compound; case; theory; remark; result
glassy phosphosilicate network of composition Si₃₂P₄O₇₄ with 0.125 P atoms per Si; one NH3 molecule, bottleneck geometry for a single cell: centre to nearest atom of the empty glass 1.89 Å, ring composition 8 Si and 8 O, shortest guest–glass separation H···O 1.95 Å; rev-vdW-DF2 on r²SCAN+rVV10 geometries; "not checked against measurements; the glass is a bond-switching model; a lower path may be missing"; "percolation barrier for permeation through the glass, measured from the free gas 0.61 eV; energy barrier for diffusion along the easiest path through the glass (highest point minus lowest-energy site) 1.33 eV"
F-doped silicon oxide (SiOF) with 7 at.% F (amorphous Si₃₆F₈O₆₈ model); one Xe atom; r²SCAN+rVV10; "not checked against measurements; the glass is a bond-switching model"; "5-cell median of the bottleneck energy on the easiest permeation path through the glass, relative to the permeant in vacuum 1.42 eV; ZPVE-corrected permeation energy barrier (top of the easiest percolation path through the glass, free gas taken as zero, median over 5 cells) 1.43 eV; median diffusion barrier over 5 cells (highest point on the lowest-barrier path through the glass, relative to the lowest-energy site) 1.66 eV; activation energy for diffusion with ZPE correction (peak of the most favourable route through the glass, measured from the lowest-energy site, median across 5 cells) 1.66 eV"
OH-containing amorphous SiO₂ (OH/Si molar ratio 1/6, cell composition Si₃₆O₇₅H₆); one Kr atom, bottleneck geometry for a single cell: centre to nearest atom of the empty glass 2.28 Å, ring composition 12 Si and 12 O, shortest guest–glass separation Kr···O 2.83 Å; r²SCAN on r²SCAN+rVV10 geometries; "not checked against measurements; the glass is a bond-switching model"; "percolation barrier for permeation through the glass, measured from the free gas 0.91 eV; energy barrier for diffusion along the easiest path through the glass (highest point minus lowest-energy site) 1.03 eV"
amorphous-phase Si₃N₄; one He atom, bottleneck geometry for a single cell: centre to nearest atom of the empty glass 1.85 Å, ring composition 4 Si and 4 N, shortest guest–glass separation He···N 2.02 Å; r²SCAN on r²SCAN+rVV10 geometries; "not checked against measurements; a learned potential made the glass"; "percolation barrier for permeation through the glass, measured from the free gas 2.55 eV; energy barrier for diffusion along the easiest path through the glass (highest point minus lowest-energy site) 2.31 eV"
amorphous SiO₂ (low density); one HCl molecule; r²SCAN+rVV10; "not checked against measurements; the glass is a bond-switching model; in some cells the top is approximate, as no saddle converged"; "5-cell median of the bottleneck energy on the easiest permeation path through the glass, relative to the permeant in vacuum -0.09 eV; ZPVE-corrected permeation energy barrier (top of the easiest percolation path through the glass, free gas taken as zero, median over 5 cells) -0.03 eV; median diffusion barrier over 5 cells (highest point on the lowest-barrier path through the glass, relative to the lowest-energy site) 0.33 eV; activation energy for diffusion with ZPE correction (peak of the most favourable route through the glass, measured from the lowest-energy site, median across 5 cells) 0.35 eV"
organosilicate glass (SiCOH) with 25% of its bridges as Si-CH₂-Si (Si₃₂C₁₆O₄₈H₃₂ model); one Ne atom; r²SCAN+rVV10; "not checked against measurements; the glass is a bond-switching model"; "5-cell median of the bottleneck energy on the easiest permeation path through the glass, relative to the permeant in vacuum 0.17 eV; ZPVE-corrected permeation energy barrier (top of the easiest percolation path through the glass, free gas taken as zero, median over 5 cells) 0.19 eV; median diffusion barrier over 5 cells (highest point on the lowest-barrier path through the glass, relative to the lowest-energy site) 0.31 eV; activation energy for diffusion with ZPE correction (peak of the most favourable route through the glass, measured from the lowest-energy site, median across 5 cells) 0.32 eV"
amorphous organosilicate dielectric (SiCOH) averaging 0.67 methyl groups per silicon atom (simulated as Si₂₇C₁₈O₄₅H₅₄); one NH3 molecule, one amorphous cell, at the diffusion path's bottleneck, nearest atom 1.74 Å from its center in the gas-free matrix, minimum penetrant–matrix distance H–H 2.08 Å; PBE0-D3(BJ) on r²SCAN+rVV10 geometries; "not checked against measurements; the glass is a bond-switching model; a lower path may be missing; the top is approximate, as no saddle converged"; "percolation barrier for permeation through the glass, measured from the free gas 0.13 eV; energy barrier for diffusion along the easiest path through the glass (highest point minus lowest-energy site) 0.61 eV"
hydrogenated amorphous silicon carbonitride (SiCN:H) with 21% H (modelled as Si46N32C26H28); one Xe atom, at one cell's bottleneck, in a ring of 10 Si, 5 C and 5 N atoms, centred 1.66 Å from the nearest atom of the undisturbed glass, closest contact Xe to H 2.37 Å; rev-vdW-DF2 on r²SCAN+rVV10 geometries; "not checked against measurements; the glass is a bond-switching model; counted from a lower form of the glass"; "percolation barrier for permeation through the glass, measured from the free gas 3.90 eV; energy barrier for diffusion along the easiest path through the glass (highest point minus lowest-energy site) 4.23 eV"
amorphous Si4O5N2; one H2 molecule, at one cell's bottleneck, in a ring of 7 Si, 3 N and 4 O atoms, centred 2.22 Å from the nearest atom of the undisturbed glass, closest contact H to O 2.25 Å; rev-vdW-DF2 on r²SCAN+rVV10 geometries; "not checked against measurements; a learned potential made the glass"; "percolation barrier for permeation through the glass, measured from the free gas 0.30 eV; energy barrier for diffusion along the easiest path through the glass (highest point minus lowest-energy site) 0.42 eV"
amorphous-phase HfSiO₄; one triplet O2 molecule, passing through a ring of 2 Hf, 6 Si and 8 O at one cell's bottleneck, centered 1.45 Å from the nearest atom of the glass before gas insertion, closest approach O to O 2.42 Å; r²SCAN on r²SCAN+rVV10 geometries; "not checked against measurements; a learned potential made the glass; bonds of the glass change; the search can miss sites where the gas takes an electron or reacts"; "percolation barrier for permeation through the glass, measured from the free gas 1.04 eV; energy barrier for diffusion along the easiest path through the glass (highest point minus lowest-energy site) 1.15 eV"
methylated silica glass (SiCOH) with equal numbers of methyl groups and Si atoms (simulation cell Si₂₂C₂₂O₃₃H₆₆); one Ne atom, in the limiting constriction of one cell, whose centre lies 1.28 Å from the nearest atom of the undistorted network, shortest contact 2.22 Å for Ne···H; PBE0-D3(BJ) on r²SCAN+rVV10 geometries; "not checked against measurements; the glass is a bond-switching model"; "percolation barrier for permeation through the glass, measured from the free gas 0.34 eV; energy barrier for diffusion along the easiest path through the glass (highest point minus lowest-energy site) 0.39 eV"
borophosphosilicate glass (BPSG) with 3 B and 2 P atoms per 14 Si atoms (Si₂₈B₆P₄O₇₅ cell); one NO molecule, bottleneck ring of one model cell (5 Si, 3 B, 2 P, 10 O), center-to-nearest-atom distance 1.93 Å in the undisturbed glass, minimum contact distance 2.33 Å (N···O); rev-vdW-DF2 on r²SCAN+rVV10 geometries; "not checked against measurements; the glass is a bond-switching model; the search can miss sites where the gas takes an electron or reacts"; "percolation barrier for permeation through the glass, measured from the free gas 0.90 eV; energy barrier for diffusion along the easiest path through the glass (highest point minus lowest-energy site) 1.22 eV"
hydrogenated amorphous silicon (a-Si:H) containing 10% hydrogen (H₁₂Si₁₀₈ supercell); one H2 molecule, at the bottleneck of one cell, 15-membered Si ring, centered 1.4 Å from the nearest atom of the unperturbed glass, shortest contact H–H 1.62 Å; r²SCAN+rVV10; "not checked against measurements; a learned potential made the glass; for the intact gas, which may also react with the glass"; "percolation barrier for permeation through the glass, measured from the free gas 0.87 eV; energy barrier for diffusion along the easiest path through the glass (highest point minus lowest-energy site) 0.87 eV; ZPE correction to the activation energy of permeation 0.09 eV"
amorphous SiOCN with 11% H (modelled as Si40O40N18C10H14); one HF molecule, at one cell's bottleneck, in a ring of 7 Si, 2 N and 5 O atoms, centred 1.57 Å from the nearest atom of the undisturbed glass, closest contact H to O 1.43 Å; rev-vdW-DF2 on r²SCAN+rVV10 geometries; "not checked against measurements; the glass is a bond-switching model; for the intact gas, which may also react with the glass"; "percolation barrier for permeation through the glass, measured from the free gas 0.97 eV; energy barrier for diffusion along the easiest path through the glass (highest point minus lowest-energy site) 1.55 eV"
H-free amorphous silicon oxycarbide with 9 at.% C (Si₄₂C₁₀O₆₄ model); one H2 molecule, at the migration bottleneck of one glass model, inside a ring with 12 Si, 1 C and 11 O members, centred 2.84 Å from the nearest atom before gas insertion, tightest contact 2.49 Å from guest H to host O; rev-vdW-DF2 on r²SCAN+rVV10 geometries; "not checked against measurements; the glass is a bond-switching model"; "percolation barrier for permeation through the glass, measured from the free gas -0.06 eV; energy barrier for diffusion along the easiest path through the glass (highest point minus lowest-energy site) 0.07 eV"
amorphous-phase GeS₂; one Ar atom, in the limiting constriction of one cell, whose centre lies 2.53 Å from the nearest atom of the undistorted network, shortest contact 3.02 Å for Ar···S; PBE0-D3(BJ) on r²SCAN+rVV10 geometries; "not checked against measurements; a learned potential made the glass; the top is approximate, as no saddle converged"; "percolation barrier for permeation through the glass, measured from the free gas 0.48 eV; energy barrier for diffusion along the easiest path through the glass (highest point minus lowest-energy site) 0.71 eV"
Si₃₀C₁₀O₅₅H₃₀ model of organosilicate glass (SiCOH) with a methyl-to-silicon ratio of 1:3; one H2O molecule, in the limiting constriction of one cell, whose centre lies 1.86 Å from the nearest atom of the undistorted network, shortest contact 1.91 Å for H···O; r²SCAN on r²SCAN+rVV10 geometries; "not checked against measurements; the glass is a bond-switching model"; "percolation barrier for permeation through the glass, measured from the free gas -0.06 eV; energy barrier for diffusion along the easiest path through the glass (highest point minus lowest-energy site) 0.35 eV"
hydrogenated amorphous carbon (a-C:H, 36 at.% H, C₉₆H₅₄ cell); one NH3 molecule, at the bottleneck of one cell, 27-membered C ring, centered 1.45 Å from the nearest atom of the unperturbed glass, shortest contact H–H 1.68 Å; rev-vdW-DF2 on r²SCAN+rVV10 geometries; "not checked against measurements; the glass is a bond-switching model; for the intact gas, which may also react with the glass"; "percolation barrier for permeation through the glass, measured from the free gas 1.63 eV; energy barrier for diffusion along the easiest path through the glass (highest point minus lowest-energy site) 1.65 eV"
a-SiCN:H with 39 at.% H (modeled as Si₃₆N₂₂C₂₈H₅₄); one N2 molecule; rev-vdW-DF2 on r²SCAN+rVV10 geometries; "not checked against measurements; the glass is a bond-switching model; in some cells the top is approximate, as no saddle converged, or a lower path may be missing"; "5-cell median of the bottleneck energy on the easiest permeation path through the glass, relative to the permeant in vacuum 0.58 eV; median diffusion barrier over 5 cells (highest point on the lowest-barrier path through the glass, relative to the lowest-energy site) 0.70 eV"
amorphous-phase Al₃O₃N; one Ar atom; rev-vdW-DF2 on r²SCAN+rVV10 geometries; "not checked against measurements; a learned potential made the glass; in some cells one of the path's saddles is unconfirmed, so the barrier may be too low, or a lower path may be missing"; "5-cell median of the bottleneck energy on the easiest permeation path through the glass, relative to the permeant in vacuum 5.48 eV; median diffusion barrier over 5 cells (highest point on the lowest-barrier path through the glass, relative to the lowest-energy site) 3.41 eV"